According to rev-vdW-DF2, Co(CH2CHCH2)(CO)3* → Co(CH2CHCH2)(CO)2* + CO* on Co/Si-terminated CoSi(100) (remark: this method missed its lab check) has an E_a from the adsorbed reactant of 0.36 eV and an E_TS relative to the gas-phase reactant of -1.65 eV.